Calculated properties

| Crystal | System | Functional | Remark | Bond length F-Hf [Å] |
|---|---|---|---|---|
| fluorinated monoclinic HfO2(-111) with a surface F density of 18.3 × 10¹⁴ cm⁻² | surface F atom (bonded to Hf; 0.5 Å below the adsorbate-free surface's top heavy atom) beside intact adsorbed CF3COOH, coverage 0.76 per nm² | r2SCAN+rVV10 | the surface is metastable, as it has a lower form; a bond of the surface opens | 1.91 |